Within r2SCAN+rVV10, a top Ti atom (originally bonded to 5 O) carrying 2 SCH3 (the surface has 2 H on its O atoms) on (110) face of rutile TiO2 without adsorbates (1.15 nm² surface cell) (remark: a state may be metastable; sensitive to the slab's thickness) is found to have a Bader atomic charge of Ti of 2.19 e, a sum of the Bader charges of the ligands of -0.82 e, a Ti atom outward displacement of 0.59 angstrom, a minimum bond length of the Ti atom to the surface of 1.97 angstrom and a number of surface bonds retained by the Ti atom of 5.
Within r²SCAN, Ti_i in zinc-blende ZnS (remark: the guest may have taken a host atom's site) is found to have a QTAIM charge of the Ti atom with the defect in the 0 charge state of 1.34 e.